Calculations on sodium nitrate in R-3c (in the AgNO3 lattice) with DD-RSH-CAM yield a theoretical smallest direct gap of 9.867 eV.
Calculations on Ca2Pd3Ag in R-3m with MACE-MPA-0 (machine-learned potential) yield a bulk modulus of 75 GPa.